Q: What does mBEEF give for the (110) surface of Ni4CuAl3 (P4/mmm) (10.2 Å film)?
A: The density of states within about 0.2 eV of the Fermi level is 0.518 states/eV per atom.

Q: What does GGA-PBEsol give for a (11-20)-oriented surface of BaNi3 (R-3m, no. 166) (12.2 Å film)?
A: The density of states within about 0.2 eV of the Fermi level is 1.218 states/eV per atom.

Q: What does TASK give for a (100)-oriented surface of BaLaSi2 (Cmcm, no. 63) (11.4 Å film)?
A: The density of states within about 0.2 eV of the Fermi level is 0.555 states/eV per atom.

Task: estimate the r²SCAN result for a (10-10)-oriented surface of Ag2V3S6Se (P-62m, no. 189) (14.1 Å film).
Answer: density of states within about 0.2 eV of the Fermi level 0.270 states/eV per atom

Task: estimate the r²SCAN result for the (10-10) surface of Pd2NiAu (R-3m) (6.4 Å film).
Answer: density of states within about 0.2 eV of the Fermi level 0.720 states/eV per atom, spin polarisation near the Fermi level -54.04 % and largest spin moment on one atom 1.206 μB

Task: estimate the v2-sregTM result for a (100)-oriented surface of Ti2In5 (P4/mbm, no. 127) (5.0 Å film).
Answer: density of states within about 0.2 eV of the Fermi level 1.456 states/eV per atom

Task: estimate the PBEsol+D3(BJ) result for a (001)-cut slab of Ca4LaSe5 (about 15 Å thick ({100} on the underlying cubic axes), with Sr for the outermost Ca).
Answer: density of states within about 0.2 eV of the Fermi level 0.160 states/eV per atom

Q: What does LDA give for a (0001)-oriented surface of Co3Ga2Al2 (R-3m, no. 166) (12.8 Å film)?
A: The density of states within about 0.2 eV of the Fermi level is 0.730 states/eV per atom.

Task: estimate the GGA-PBEsol result for a (001)-oriented surface of K2NbCl2Br4 (C2/m, no. 12) (11.8 Å film).
Answer: density of states within about 0.2 eV of the Fermi level 1.035 states/eV per atom

Q: What does optB88-vdW give for a (101)-oriented surface of ordered Ta0.8Nb0.2Mo (P4/mmm, no. 123) (9.4 Å film)?
A: The density of states within about 0.2 eV of the Fermi level is 0.897 states/eV per atom.

Q: What does r2SCAN+rVV10 give for a (110)-oriented surface of Ru2Co3Al5 (P4/mmm, no. 123) (8.2 Å film)?
A: The density of states within about 0.2 eV of the Fermi level is 0.664 states/eV per atom.

Q: What does HISS give for a (100)-cut slab of Cu5Zn2Al (about 7 Å thick ({110} on the underlying tetragonal axes), with Sn for the outermost Al) (remark: doubtful)?
A: The density of states within about 0.2 eV of the Fermi level is 0.261 states/eV per atom.

Q: What does MVS give for YAuIn (P-62m, no. 189) (remark: doubtful)?
A: The density of states within about 0.2 eV of the Fermi level is 0.342 states/eV per atom.

Task: estimate the GGA-PBEsol result for YScAs (P4/nmm, no. 129).
Answer: density of states within about 0.2 eV of the Fermi level 0.766 states/eV per atom

Q: What does N12 give for a (11-20)-oriented surface of Hf2AlC MAX phase (P6_3/mmc, no. 194) (8.1 Å film)?
A: The density of states within about 0.2 eV of the Fermi level is 0.703 states/eV per atom.

Q: What does GGA-PBEsol give for a (001)-cut slab of ScHfNi (about 8 Å thick (on the ordered crystal's own axes), with Lu for the outermost Sc) (remark: doubtful: the average over energy may be far from the value at the Fermi level itself, and can even change the other way)?
A: The density of states within about 0.2 eV of the Fermi level is 1.147 states/eV per atom.